Computed values

aqueous-phase Si–Si bond scission by water (aided by H3PO4) in the SiH2F-SiH3 cluster model of Si, 3 added explicit waters, c(etchant) = 1 mol/L, along the associative path | ωB97M-V/C-PCM//B3LYP-D4 (remark: this method missed its lab check; the vibrations don't confirm a saddle) | Gibbs energy of the second transition state relative to the separated reactants (Si-Si breaks, 25 °C): 111.9 kJ/mol
aqueous cleavage of the Zn-O bond of Zn(OH)(H2O)2-OSn(OH)3 (a cluster model of an oxide of In, Ga, Zn or Sn, such as IGZO or ITO) by H2O2 (keeping its O-O bond), 3 additional explicit waters, etchant concentration 1 mol/L, via initial coordination of the entering group to the metal | ωB97M-V/C-PCM//B3LYP-D4 (remark: this method missed its lab check; in ωB97M-V/SMD it lies below a neighboring minimum, so is no barrier from that side; includes the metal's uptake of water; the metal may hold too few waters; forms with a further bridge, which can be much lower, were left out) | Gibbs energy of the second transition state relative to the separated reactants (H transfer, 25 °C): -108.4 kJ/mol
cleavage of the Si–H bond in the Si(SiH3)3–H cluster model of silicon by F⁻ in aqueous solution, no further explicit solvent waters, etchant at 1 M, associative pathway | r2SCAN-D4/SMD//B3LYP-D4 (remark: this method missed its lab check; no saddle was found, so a constrained structure stands in for it; in ωB97M-V/SMD it lies below a neighboring minimum, so is no barrier from that side; with so few waters the separated reactants lie too high, so the etchant seems too reactive) | Gibbs energy of the second transition state relative to the separated reactants (Si-H breaks, 25 °C): 64.9 kJ/mol
oxidation of Si(SiH3)2F-H at its Si-H bond by H2O2 with added NH3 in aqueous solution (cluster model of Si), stepwise oxidation by 1 molar preassociated etchant with 3 added explicit waters | ωB97M-V/SMD//B3LYP-D4 (remark: this method missed its lab check; probably too high, as this functional overestimates saddles with a long O-O bond) | Gibbs energy of the second transition state relative to the separated reactants (H-O forms, Si-H breaks and O-O breaks, 25 °C): 67.6 kJ/mol
aqueous-phase reaction of HF2⁻ with SiH(SiH3)2-SiH3 (Si cluster model) that breaks the Si-Si bond, 6 added explicit waters, c(etchant) = 1 mol/L, along the associative path | r2SCAN-D4/SMD//B3LYP-D4 (remark: this method missed its lab check; no saddle was found, so a constrained structure stands in for it) | Gibbs energy of the second transition state relative to the separated reactants (Si-Si breaks, 25 °C): 136.6 kJ/mol
aqueous Si–O hydrolysis (cluster: SiF3-OSiF3, model for: SiO2, reagent: H2O, assisting species: H3PO4), 3 added explicit waters, c(etchant) = 1 mol/L, along the associative path | ωB97M-V/C-PCM//B3LYP-D4 (remark: this method missed its lab check; in ωB97M-V/SMD it lies below a neighboring minimum, so is no barrier from that side) | Gibbs energy of the second transition state relative to the separated reactants (2 H transfers, 25 °C): 5.4 kJ/mol
the aqueous cleavage of the Zr-O bond of Zr(OH)3-OZr(OH)3 (a cluster model of ZrO2) by H3PO4, 4 further explicit waters, etchant at 1 mol/L, a path on which the metal first binds the new group | ωB97M-V/C-PCM//B3LYP-D4 (remark: this method missed its lab check; in ωB97M-V/SMD it lies below a neighboring minimum, so is no barrier from that side; includes the metal's uptake of water; the metal may hold too few waters; forms with a further bridge, which can be much lower, were left out) | Gibbs energy of the second transition state relative to the separated reactants (H transfer, 25 °C): -130.0 kJ/mol
aqueous cleavage of the Si-N bond of Si(SiH3)(NH2)2-NHSiH3 (a cluster model of silicon-rich nitride) by HF with H3O⁺, extra explicit H2O: 3, etchant: 1 mol/L, preassociated, mechanism: associative | LC-ωPBE-D3(BJ)/SMD//B3LYP-D4 (remark: this method missed its lab check; in ωB97M-V/SMD it lies below a neighboring minimum, so is no barrier from that side) | Gibbs energy of the second transition state relative to the separated reactants (2 H transfers, 25 °C): -47.2 kJ/mol
the aqueous cleavage of the B-O bond of B(OH)2-OSi(OH)3 (a cluster model of borosilicate glass) by OH⁻, 2 further explicit waters, etchant at 1 mol/L, associative path | LC-ωPBE-D3(BJ)/SMD//B3LYP-D4 (remark: this method missed its lab check; in ωB97M-V/SMD it lies below a neighboring minimum, so is no barrier from that side) | Gibbs energy of the second transition state relative to the separated reactants (2 H transfers, 25 °C): 0.8 kJ/mol
reaction in which HCl cleaves the Ge–N bond of GeF3-NH2, a model fragment of an oxidised germanium nitride surface, in an aqueous medium, extra explicit H2O: 3, etchant: 1 mol/L, preassociated, mechanism: associative | LC-ωPBE-D3(BJ)/SMD//B3LYP-D4 (remark: this method missed its lab check; in ωB97M-V/SMD it lies below a neighboring minimum, so is no barrier from that side) | Gibbs energy of the second transition state relative to the separated reactants (H transfer, 25 °C): -26.8 kJ/mol
HCl-assisted oxidation by H2O2 in water of the Ge-Si bond in a GeH(OH)2-SiH3 cluster representing SiGe, stepwise oxidation by 1 molar preassociated etchant with 3 added explicit waters | r2SCAN-D4/SMD//B3LYP-D4 (remark: this method missed its lab check; no saddle was found, so a constrained structure stands in for it) | Gibbs energy of the second transition state relative to the separated reactants (Ge-Si breaks, 25 °C): 63.6 kJ/mol
the aqueous cleavage of the Si-Si bond of SiH3-SiH3 (a cluster model of silicon) by OH⁻, 2 further explicit waters, etchant at 1 mol/L, associative path | r2SCAN-D4/SMD//B3LYP-D4 (remark: this method missed its lab check; in ωB97M-V/SMD it lies below a neighboring minimum, so is no barrier from that side) | Gibbs energy of the second transition state relative to the separated reactants (Si-Si breaks, 25 °C): 30.4 kJ/mol
cleavage of the Sn-O bond in SnF3-OSi(OH)3 (a model cluster for Sn silicate) by aqueous H3PO4, 3 additional explicit waters, etchant concentration 1 mol/L, via initial coordination of the entering group to the metal | PBE0-D3(BJ)/SMD//B3LYP-D4 (remark: this method missed its lab check; in ωB97M-V/SMD it lies below a neighboring minimum, so is no barrier from that side; includes the metal's uptake of water; the metal may hold too few waters; forms with a further bridge, which can be much lower, were left out) | Gibbs energy of the second transition state relative to the separated reactants (H transfer, 25 °C): -116.1 kJ/mol